Computed values

With rev-vdW-DF2, we obtain for the reaction Pt(CH3)(cod)* → Pt(CH3)* + cod* on Pt(111) (cod: 1,5-cyclooctadiene) a Pt-C distance in the transition state (breaking bond) of 2.54 Å, a magnitude of the transition state's imaginary frequency (rigid slab) of 91 cm-1, a net Bader charge on the adsorbate in the transition state of 0.26 e and a zero-point correction to the forward barrier of -0.09 eV.
With DFT-HSE06, we obtain for a Si dangling bond (backed by two O and one Si) with added O near the interface of SiO2 on Si(001) (model 2) (0.9 angstroms inside the SiO₂ (amorphous) from interface 1) (remark: one site in one model; the defect moves or rebonds away from this site; the site was built around H, so may be tight; a lower structure may be missing; the passivant also bonds to other atoms; not checked against measurements) a passivation reaction energy (negative if exothermic) exchanging atoms with O2 molecules (Fermi level at mid-gap of Si) of -2.76 eV and a passivation reaction energy (negative if exothermic) from H2O, releasing H2 (Fermi level at mid-gap of Si) of -0.15 eV.
Calculations on a free-standing (-111) film of 6 cation layers cut from monoclinic (P21/c) HfO2 (with 2 H2O taken up on each face, doped with 1 Si for Hf per 44 Å² cell, dopants in the second cation layer) with PBEsol on r2SCAN+rVV10 geometries (remark: not checked against measurements; sensitive to the arrangement of H) yield a change on doping in the vacuum-level step (face near the dopants minus far face) of -0.66 eV.
With ωB97X-D3(BJ), we obtain for the gas-phase reaction MoH2Cp2 + Si(CH3)(OSiH3)3 → MoH2(CH3)Cp + Si(OSiH3)3(cyclo[CHCHCHCHCH]) (second reactant: a molecular model of a methyl; surface modeled: a low-k organosilicate) a Mo-C distance (reacting bond in the first reactant) of 2.22 Å, a Mo-C Mayer bond order (reacting bond in the first reactant) of 2.41, a Hirshfeld charge on the Mo in the first reactant of 0.35 e, a Si-C distance (reacting bond in the second reactant) of 1.84 Å, a Si-C Mayer bond order (reacting bond in the second reactant) of 1.22 and a Hirshfeld charge on the Si at the reaction site in the second reactant of 0.57 e.
Calculations on an O atom (bonded to 1 In and 2 Ga; to 1 In and 3 Ga without the defect; 3.74 Å from the defect) at interstitial H (charge -1; as a hydroxyl; nearest metals In at 2.5 Å, In at 2.5 Å, In at 2.6 Å, In at 2.8 Å and Ga at 3.0 Å) in indium gallium oxide (amorphous, 1 In per 1 Ga) with HSE06 on r2SCAN geometries (remark: such values missed their lab check; a learned potential made the glass; metals trap two of the electrons, and in HSE06 such forms are almost never as stable as charge +1; includes a lasting rearrangement of the glass) yield a quadrupole coupling C_Q of ¹⁷O of 5.59 MHz.
Calculations on chlorine in an interstitial position (Clᵢ) in magnesium cadmium telluride (Mg₃CdTe₄) in P-43m (atomically ordered alloy) with G0W0 from r2SCAN + r2SCAN+rVV10 relaxation energies (remark: a lower state may be missing; spin-orbit coupling matters here, and is left out; the host's gap may be too narrow; the guest may have taken a host atom's site; not converged with the cell's size; not checked against measurements) yield a transition level above valence band (+1/-1) of 1.07 eV.
Calculations on an O atom (bonded to 3 In at 2.08 to 2.13 Å) (the higher in coupling of 2 such) in amorphous indium gallium zinc oxide with an atomic ratio of In:Ga:Zn = 3:1:1 (pristine, quenched model 8) with r2SCAN with semicore states (remark: such values missed their lab check; a learned potential made the glass) yield a quadrupole coupling C_Q of ¹⁷O of 5.43 MHz.
Calculations on the reaction O-H* + Si(OMe)4 → O-Si(OMe)3* + MeOH (first ligand exchange) on hydroxylated α-phase Al₂O₃(0001) at 15.3 bridging OH per nm² (1.37 nm² surface cell) with HSE06-D3(BJ)//r2SCAN+rVV10 yield a calculated gap of the thin slab with its surface states (before the step) of 5.60 eV, a highest occupied level of the slab (before the step, relative to vacuum) of -6.36 eV, a lowest unoccupied level of the slab (before the step, relative to vacuum) of -0.76 eV, a calculated gap of the thin slab with its surface states (after the step, with any gaseous product gone) of 5.46 eV, a highest occupied level of the slab (after the step, with any gaseous product gone, relative to vacuum) of -6.10 eV and a lowest unoccupied level of the slab (after the step, with any gaseous product gone, relative to vacuum) of -0.64 eV.
With PBEsol ΔSCF on r2SCAN+rVV10 geometries, we obtain for a C atom (bonded to 2 H and 2 C; one of 2 alike) of intact adsorbed Ru(EtCp)2 on (001) facet of monoclinic-phase HfO₂, fluorinated to 7.6 bridging F per nm² (adsorbed at an areal density of 0.95/nm²) (remark: not checked against measurements; one of several forms of this termination; the surface is metastable, as it has a lower form) a core-level C 1s binding-energy shift (relative to C bonded to 2 H and 2 C in gaseous Ru(EtCp)2) of -0.18 eV.
With PBE0-D3(BJ)/SMD//B3LYP-D4, we obtain for the wet-etch step cleaving the Si-H bond of SiH₂(GeH₃)-H (SiGe cluster model) with HF and H₃O⁺ in water (reactants plus 3 explicit H2O, preformed etchant complex conc. 1 M, direct non-adduct route) (remark: this method missed its lab check; the change with temperature is unreliable) a log10 of the Eyring rate per bond in s⁻¹ (80 °C, 1 mol/L of preassociated etchant) of -2.5.
Calculations on a substitutional silver impurity at the indium site (AgIn) in indium aluminum arsenide (In₃AlAs₄) in P-43m (atomically ordered alloy) with r2SCAN+rVV10 with HSE06 band edges (remark: a charge may not be stable) yield a zero phonon line (hole capture at charge -2) of 0.84 eV, a relaxation energy (hole capture at charge -2) of 0.09 eV and an emission width at 300 K (hole capture at charge -2) of 0.16 eV.
Calculations on an O atom (bonded to 1 In and 3 Zn; 3.35 Å from the defect) at interstitial H (charge +1; as a hydroxyl; nearest metals Zn at 2.4 Å, In at 2.5 Å, Zn at 2.5 Å, In at 2.6 Å and Zn at 3.0 Å) in indium zinc oxide (amorphous, 1 In per 3 Zn) with DFT-r2SCAN (remark: not checked against measurements; a learned potential made the glass; without the cell's charged background, about 0.2 eV higher per unit of positive charge; with the core hole its sign may differ) yield an initial-state O 1s binding-energy shift (relative to its element's mean in the defect-free film) of 0.05 eV and an initial-state O 1s binding-energy shift (relative to the same atom without the defect) of 0.01 eV.
Calculations on Na_i at the 30° Shockley partial in elemental silicon in Fd-3m (Burgers vector 1/6⟨112⟩, line along ⟨110⟩, glide plane (111), core structure: glide set, with its core atoms paired along the line, one defect per 15.4 Å of line) with DFT-r2SCAN yield a distance from Na to its nearest atom (at the core, charge +1) of 2.75 Å, a Löwdin charge of Na (at the core, charge +1) of 0.77 e, a distance of its best site from the core's centre (charge +1) of 0.9 Å and an excess Voronoi volume of its best site in the clean core (charge +1) of 3.1 %.
Calculations on Si–Br bond cleavage by F⁻ in Si(SiH₃)₃–Br (a cluster model of halogen-etched silicon) in aqueous solution (2 added explicit waters, c(etchant) = 1 mol/L, along the associative path) with ωB97M-V/C-PCM//B3LYP-D4 (remark: this method missed its lab check; rough, as its top isn't a saddle) yield a Gibbs energy barrier at 25 °C (largest rise from the reactants or any minimum reached first) of 29.2 kJ/mol and a log10 of the Eyring rate per bond in s⁻¹ (25 °C, 1 mol/L of etchant) of 7.7.
With DFT-r2SCAN, we obtain for the vacancy–phosphorus complex (VC–PC) in 4H-carborundum (on two quasi-cubic C lattice sites, total spin moment 0 μB in the +3 charge state and 1 μB in the +2 charge state) (remark: the pair isn't bound at some charges; such barriers missed their lab check, and real ones can be far lower) a Marcus capture barrier (electron capture at charge +3) of 1.27 eV, a classical capture barrier from the configuration-coordinate curves (hole capture at charge +2) of 0.00 eV and a Marcus capture barrier (hole capture at charge +2) of 0.00 eV.
Calculations on one Kr atom in LaAlO₃ (amorphous) (single-cell bottleneck, center-to-nearest-atom distance 1.81 Å in the pristine glass, closest approach 2.56 Å between Kr and O) with PBE0-D3(BJ) on r2SCAN+rVV10 geometries (remark: not checked against measurements; a learned potential made the glass; bonds of the glass change; what the saddle joins is unconfirmed; the barrier is only a lower bound for its path; a lower path may be missing) yield a barrier to permeation (highest point of the easiest path through the glass, relative to the free gas) of 3.08 eV and a barrier to diffusion (highest point of the easiest path through the glass, relative to the lowest site) of 2.13 eV.
With r2SCAN+rVV10, we obtain for the reaction SiH3* → SiH2* + H* (decomposition of an adsorbed fragment; the group's H moves to a surface Ga atom that is three or more bonds from its site, and its Si atom bonds to a surface N atom that is two bonds from its site) at two bonded surface atoms (Ga-H and N-SiH3) on otherwise clean GaN(10-10) (1.32 nm² cell) a zero-point correction to the activation barrier of -0.05 eV and a zero-point correction to the reaction energy of -0.02 eV.
With DFT-r2SCAN, we obtain for Co on the Ni site at the coincidence interface between NiAl(110) and O-terminated α-quartz SiO₂(0001) (one solute per 1.74 nm² of interface, lattice-matched at 15:8 surface cells with a 30° twist, mismatch strain of 2.9% and 0.8% taken up by SiO₂) (remark: this method missed its lab check; an idealized interface, with no sites tried inside the SiO2; the partner has distorted; the conductor would break within itself first; the fracture surfaces are metastable; the bare oxygen-rich face may have a lower form) a Rice-Wang change in the work of separation per solute atom (negative if embrittling) (solute on the NiAl fracture surface) of 0.13 eV and a change in the work of separation per area (solute on the NiAl fracture surface) of 0.01 J/m².
With DFT-r2SCAN, we obtain for an O atom (bonded to 3 In and 1 Zn; 2.58 Å from the defect) at an O vacancy with one H 2.2 Å away (charge -1; as H on metal; the missing O was bonded to 2 In and 1 Zn; the metals nearest to the vacant site are In at 1.6 Å, In at 1.8 Å, Zn at 2.3 Å, In at 3.2 Å and In at 3.3 Å) in indium zinc oxide (amorphous, 1 In per 1 Zn) (remark: not checked against measurements; a learned potential made the glass; the structure isn't a minimum in HSE06; it may ionize in a larger cell; metals trap two of the electrons, and in HSE06 such forms are almost never as stable as charge +1; without the cell's charged background, about 0.2 eV higher per unit of positive charge; with the core hole its sign may differ) an initial-state O 1s binding-energy shift (relative to its element's mean in the defect-free film) of -0.03 eV and an initial-state O 1s binding-energy shift (relative to the same atom without the defect) of -0.03 eV.
Calculations on Arᵢ diffusion in cuprite red copper oxide (path: the lowest for long-range travel, charge 0) with DFT-r2SCAN (remark: a rival form or path lies close; an unconfirmed saddle; depends on the cell's size; not checked against measurements) yield a migration barrier at a hydrostatic volume change of +1.5% of 0.261 eV, a migration barrier at +2% biaxial strain in the (001) plane in the most favourable orientation of 0.018 eV, a migration barrier at -1% strain under uniaxial stress along [110] in the most favourable orientation of 0.066 eV and a migration barrier at +1% strain under uniaxial stress along [110] in the most favourable orientation of 0.048 eV.
Calculations on H interstitial in 4:1:1 (In:Ga:Sn) amorphous In-Ga-Sn oxide (charge +1, hydroxyl O bonded to In at 2.14, 2.25 and 2.31 Å, next O at 1.4 Å from H) with DFT-r2SCAN (remark: a learned potential made the glass; this method's wavenumbers just missed their lab check) yield a harmonic O-H stretch wavenumber of 2119 cm-1, a O-H bond length of 1.054 Å and a Bader charge of H of 0.63 e.
With HSE06 ΔSCF on r2SCAN+rVV10 geometries, we obtain for a surface Zn atom (bonded to 3 O, and to N of the adsorbate; 1.1 Å below the adsorbate-free surface's top heavy atom; one of 2 alike) beside the adsorbed product of the step O-H* + ZrCp(NMe2)3 → O-Zr(C5H5)(NMe2)2* + HNMe2 on hydroxylated w-ZnO(0001) with a bridging OH coverage of 5.6 nm⁻² (adsorbed at an areal density of 0.92/nm²) (remark: its lab check passed, but had no case like this; the slab has an unscreened polarization field; the slab's own field lowers the top's lines by roughly 0.2 eV against the substrate's; the product may have lower forms) a core-level Zn 2p3/2 binding-energy shift (relative to the substrate's own line) of 0.07 eV.
Calculations on the reaction cyclo[C(CCHO)CCHCHCH]* → cyclo[C(CCH)CCHCHCH]* + O* on Rh(211) precovered with 15.0 O per nm² (1.07 nm² surface supercell) with optB88-vdW//rev-vdW-DF2 (remark: not checked against measurements; the surface itself rearranges; the layer rearranges into a higher form than its reference, and a lower one may exist; the search may have missed a lower arrangement of the layer) yield a reaction energy (each species adsorbed separately) of 1.67 eV.
With DFT-r2SCAN, we obtain for the vacancy–tantalum complex (VO–TaZr) in baddeleyite (zirconium(IV) oxide) (q = +1, 4-fold coordinated O site, host O–Zr bond lengths 2.15–2.27 Å) (remark: the vacancy's electrons may be shared out unevenly) a Bader charge of O (one atom 3.5 Å from the defect's centre) of -1.30 e, a Bader charge of Zr (one atom 3.8 Å from the defect's centre) of 2.67 e, a Bader charge of O (one atom 3.9 Å from the defect's centre) of -1.31 e, a Bader charge of O (one atom 4.0 Å from the defect's centre) of -1.30 e and a Bader charge of Zr (one atom 4.1 Å from the defect's centre) of 2.67 e.